First-principles data

Al4SiO8 (C2/m, No. 12) was studied in DFT-PBE, where its shortest distance between two atoms equals 1.745 Å.
ordered InP0.5As0.25Sb0.25 (Cm, No. 8) was studied in DFT-PBEsol, where its shortest distance between two atoms equals 2.547 Å.
Within DFT-PBEsol, CdTaVO6 (Cm, No. 8) is found to have a shortest distance between two atoms of 1.671 Å.
Within DFT-PBE, ordered Ta0.5Nb0.5P2 (Cm, No. 8) is found to have a shortest distance between two atoms of 2.217 Å.
Within DFT-PBE, Ag2ZnSnO4 (C2/m, No. 12) is found to have a shortest distance between two atoms of 2.072 Å.
The (110) face of Ta2O5 (tantala) (Cmmm, No. 65) (thickness t = 11.1 Å) was studied in DFT-PBEsol (remark: doubtful), where its shortest distance between two atoms equals 1.823 Å.
Within DFT-PBEsol, Hf2Zr2AuCu (C2/m, No. 12) is found to have a shortest distance between two atoms of 2.854 Å.
Bi3SbSe2Te4 (Cm, No. 8) was studied in DFT-PBEsol, where its shortest distance between two atoms equals 2.857 Å.
ordered Sn0.5Ge0.5O2 (P2_1/c, No. 14) was studied in DFT-PBE, where its shortest distance between two atoms equals 1.881 Å.
LiAg2 (P2/m, No. 10) was studied in DFT-PBEsol, where its shortest distance between two atoms equals 2.736 Å.
Al4N3F3 (C2) was studied in DFT-PBEsol, where its shortest distance between two atoms equals 1.844 Å.
HfCoNiSi2 (C2/m, No. 12) was studied in DFT (r2SCAN), where its shortest distance between two atoms equals 2.226 Å.
Within DFT-PBE, Y2ScNbO7 (Cm) is found to have a shortest distance between two atoms of 1.826 Å.
ordered Hf0.5Ti0.5Si (P2_1/m, No. 11) was studied in DFT-PBE, where its shortest distance between two atoms equals 2.424 Å.
Mg5ZnO6 (C2/m, No. 12) was studied in DFT (r2SCAN), where its shortest distance between two atoms equals 2.080 Å.
Within DFT-PBE, Hf5ZrN6 (C2/m, No. 12) is found to have a shortest distance between two atoms of 2.240 Å.